SnI2, sheet | MS2 | E_vac − E_VBM: 6.0 eV
InOCl, sheet, +1.2% biaxial strain in its plane | PBE+D3(BJ) | E_vac − E_VBM: 7.8 eV
Bi2Se2Te, sheet | DFT (PBE) | E_vac − E_VBM: 5.9 eV
InGaSe2, sheet, +3% biaxial strain in its plane | HSE06@PBE | E_vac − E_VBM: 6.2 eV